DFT results

## tetragonal Sr₂TiPbO₆ (P4/mmm, No. 123)
PBE results
lowest optical phonon at the zone centre (negative if imaginary): -279.1 cm⁻¹

## MoZr2N3 (P-3m1)
SevenNet-l3i5 (machine-learned potential) results
lowest optical phonon at the zone centre (negative if imaginary): -194.3 cm⁻¹

## hexagonal MoSeTe (P-6m2, No. 187), -3% biaxial strain in the (0001) plane, other dimensions held
rev-vdW-DF2 results
lowest optical phonon at the zone centre (negative if imaginary): 30.00 cm⁻¹

## Hf2N2S (P63/mmc), -4.5% biaxial strain in the (0001) plane
PET-OMat-S (machine-learned potential) results
lowest optical phonon at the zone centre (negative if imaginary): 53.12 cm⁻¹

## tetragonal SnS₂ (P4₂/mnm, No. 136)
PBE results
lowest optical phonon at the zone centre (negative if imaginary): -78.16 cm⁻¹

## NbAl (P-6m2)
PBEsol results
lowest optical phonon at the zone centre (negative if imaginary): 177.1 cm⁻¹

## hexagonal In₂GaBTe₆ (P-6m2, No. 187)
MACE-MPA-0 (machine-learned potential) results
lowest optical phonon at the zone centre (negative if imaginary): -231.2 cm⁻¹

## orthorhombic TiIrCoNi (Pmmm, No. 47)
SevenNet-l3i5 (machine-learned potential) results
lowest optical phonon at the zone centre (negative if imaginary): 83.61 cm⁻¹

## trigonal Ga₂AlNAs₂ (P3m1, No. 156)
PBEsol results
lowest optical phonon at the zone centre (negative if imaginary): 52.93 cm⁻¹

## tetragonal SrSc₂PbO₆ (P4/mmm, No. 123)
MACE-MPA-0 (machine-learned potential) results
lowest optical phonon at the zone centre (negative if imaginary): -113.6 cm⁻¹

## orthorhombic MgGa₂GeN₄ (Pmm2, No. 25), -2% biaxial strain in the (001) plane
PBEsol results
lowest optical phonon at the zone centre (negative if imaginary): 130.2 cm⁻¹

## cubic ordered Mg₀.₂₅Hg₀.₂₅Zn₀.₅ (Fm-3m, No. 225), on the lattice of MgAuZn2
PBEsol results
lowest optical phonon at the zone centre (negative if imaginary): 131.3 cm⁻¹

## tetragonal GeBi₂S₂Te₂ (I-4m2, No. 119)
PET-OMat-S (machine-learned potential) results
lowest optical phonon at the zone centre (negative if imaginary): -155.8 cm⁻¹

## hexagonal close-packed Ti, +1% uniaxial strain along [1-100]
LDA results
lowest optical phonon at the zone centre (negative if imaginary): 107.0 cm⁻¹

## tetragonal GeSc₂Te₄ (I-4m2, No. 119)
LDA results
lowest optical phonon at the zone centre (negative if imaginary): -29.36 cm⁻¹

## 1T-SnSe₂ (P-3m1, No. 164), +3.6% shear strain between [1-100] and [0001]
rev-vdW-DF2 results
lowest optical phonon at the zone centre (negative if imaginary): 117.5 cm⁻¹

## trigonal AuCu₃In₄ (P3m1, No. 156)
MACE-MPA-0 (machine-learned potential) results
lowest optical phonon at the zone centre (negative if imaginary): 19.86 cm⁻¹

## wurtzite AlAs
PBE results
lowest optical phonon at the zone centre (negative if imaginary): 70.76 cm⁻¹
mean electronic relative permittivity: 9.443
experiment: AlAs (zinc-blende, F-43m): electronic permittivity 8.2

## L10 PdZn (P4/mmm, No. 123), -1% uniaxial strain along [100]
PBEsol results
lowest optical phonon at the zone centre (negative if imaginary): 178.5 cm⁻¹

## fluorite-type CoSi2 (Fm-3m), -3% biaxial strain in the (001) plane, other dimensions held
vdW-DF results
lowest optical phonon at the zone centre (negative if imaginary): 329.5 cm⁻¹

## cubic YLi₃ (Fm-3m, No. 225)
SevenNet-0 (machine-learned potential) results
lowest optical phonon at the zone centre (negative if imaginary): 158.3 cm⁻¹

## rutile SnO2 (P42/mnm), +1% biaxial strain in the (001) plane
PET-MAD-S 1.6 (machine-learned potential) results
lowest optical phonon at the zone centre (negative if imaginary): 113.2 cm⁻¹

## CuAu-type In₀.₅Ga₀.₅As
r2SCAN results
lowest optical phonon at the zone centre (negative if imaginary): 63.24 cm⁻¹

## MoSTe (R3m), -2.4% biaxial strain in the (0001) plane, other dimensions held
PET-MAD-S 1.6+D3(BJ) (machine-learned potential) results
lowest optical phonon at the zone centre (negative if imaginary): 161.6 cm⁻¹

## trigonal CdHgZnTe₃ (P3m1, No. 156), -3.6% biaxial strain in the (0001) plane, other dimensions held
Stillinger-Weber (force field) results
lowest optical phonon at the zone centre (negative if imaginary): 37.43 cm⁻¹

## MoSi2-type OsAl₂, +0.8% biaxial strain in the (001) plane
PET-OMAD-S (machine-learned potential) results
lowest optical phonon at the zone centre (negative if imaginary): 242.9 cm⁻¹

## tetragonal ordered Sc₀.₅Al₀.₅N (P4/mmm, No. 123), -0.8% biaxial strain in the (110) plane
PBE results
lowest optical phonon at the zone centre (negative if imaginary): 135.2 cm⁻¹

## monoclinic In₂GaSb₂P (Cm, No. 8)
revPBE+D3(BJ) results
remark: doubtful: the pseudopotential, basis or grid may have caused an error
lowest optical phonon at the zone centre (negative if imaginary): 14.17 cm⁻¹

## monoclinic CuBiBr₂I₂ (P2/m, No. 10)
PBE+D3(BJ) results
lowest optical phonon at the zone centre (negative if imaginary): -26.51 cm⁻¹

## trigonal ZrTe₂ (P-3m1, No. 164), +1% biaxial strain in the (0001) plane
LDA results
lowest optical phonon at the zone centre (negative if imaginary): 103.8 cm⁻¹

## monoclinic ZrHf₃Si₂Ge₂ (Pm, No. 6)
SevenNet-l3i5 (machine-learned potential) results
lowest optical phonon at the zone centre (negative if imaginary): 73.78 cm⁻¹

## h-BN, +2% uniaxial strain along [1-100], other dimensions held
vdW-DF-cx results
lowest optical phonon at the zone centre (negative if imaginary): 61.06 cm⁻¹